crystal & space group & system & theory & closest scandium–antimony distance, charge state 0 [Å] & Sc displacement from the ideal lattice site, charge state 0 [Å] \\
\hline
GaAlSb2 & P-4m2 & Sc on Ga's site, an ordered alloy & HSE06 & 2.80 & 0.04 \\